Calculated properties

| crystal | system | functional | remark | result |
|---|---|---|---|---|
| an O vacancy near the interface of amorphous Al2O3 on β-Ga2O3(-201) | 6.0 Å into the β-Ga2O3 from interface 1, total charge 0, reaction: the O vacancy + H2 → 2 H on its cations | RPBE | one path at one site in one model; not checked against measurements | energy of the transition state relative to the neutral site alone and H2 in the gas 3.20 eV; energy of the final state relative to the neutral site alone and H2 in the gas 1.66 eV |
| missing O atom near the interface of amorphous HfO2 with amorphous InGaZn4O7 | 2.7 Å into the amorphous InGaZn4O7 from interface 1, total charge 0, reaction: the O vacancy + H2 → 2 H on its cations | r2SCAN+rVV10 | one path at one site in one model; may include a change elsewhere in the stack; a lower spin state wasn't relaxed; not checked against measurements | energy of the transition state relative to the neutral site alone and H2 in the gas 1.69 eV |